At the rev-vdW-DF2 level, the reaction acac* + N2H4* → Hacac* + NH2NH* on Pt(111) (Hacac: acetylacetone (enol), acac: acetylacetonate) shows a N–H distance in the transition state, breaking bond of 1.25 Å, a transition-state O–H distance for the bond being formed of 1.25 Å, a ν‡ (magnitude of the imaginary frequency, fixed slab) of 941 cm-1, a net Bader charge of the adsorbate at the transition state of -0.02 e and a zero-point energy contribution to the forward activation barrier of -0.12 eV.

At the rev-vdW-DF2 level, the reaction Hf(NH2)CpCl3* → HfCp(NH)Cl3* + H* on Hf/N-terminated HfN(100) shows a N–H distance in the transition state, breaking bond of 1.40 Å, a ν‡ (magnitude of the imaginary frequency, fixed slab) of 1397 cm-1, a net Bader charge of the adsorbate at the transition state of -0.99 e and a zero-point energy contribution to the forward activation barrier of -0.14 eV.

According to rev-vdW-DF2, NH3* → NH2* + H* on Ru(10-15) at a DMBD precoverage of 1.2 nm⁻² (1.69 nm² cell, dmbd: 2,3-dimethylbutadiene) has a N–H distance in the transition state, breaking bond of 1.42 Å, a ν‡ (magnitude of the imaginary frequency, fixed slab) of 1161 cm-1, a net Bader charge of the adsorbate at the transition state of -0.16 e and a zero-point energy contribution to the forward activation barrier of -0.16 eV.

According to rev-vdW-DF2, the formation of Ta(CH3OH)(CH3O)3(NH2)* from Ta(CH3O)4(NH3)* on the N-terminated (10-11) facet of ε-phase TaN has a N–H distance in the transition state, breaking bond of 1.47 Å, a transition-state O–H distance for the bond being formed of 1.10 Å, a ν‡ (magnitude of the imaginary frequency, fixed slab) of 295 cm-1, a net Bader charge of the adsorbate at the transition state of -0.46 e and a zero-point energy contribution to the forward activation barrier of -0.13 eV.